Computed values

As1 In2 O8 V1 in Amm2; r²SCAN; magnetic moment 0.0 μB per atom
aluminum arsenide in P6$_{3}$mc; r²SCAN+rVV10; formation energy -0.6 eV/atom; vs lab value: AlAs (F-43m): formation enthalpy = -27.8 kcal/mol (298 K)
O9 Si4 Sr1 in Ama2; HSE06; theoretical E$_{gap}$ 6.5 eV
Al1 Hf1 Ni14 in P4/mmm; r²SCAN; density 9.53 g/cm³; energy relative to competing phases 63 meV/atom; atomisation energy per atom 4.86 eV/atom; DOS at the Fermi level 1.02 per eV per atom
PaCo2 in P-3m1; r²SCAN+rVV10; volume per atom 16 Å^3/atom
Cu2 O5 Y2 in Pm; r²SCAN+U; modulus of elasticity in shear 48 GPa; E 125 GPa
antiferroelectric orthorhombic lead hafnate; r²SCAN (remark: with spin-orbit coupling); energy relative to competing phases 33 meV/atom
Bi2 F4 O1 in Cmcm; r²SCAN+rVV10; formation energy -2.3 eV/atom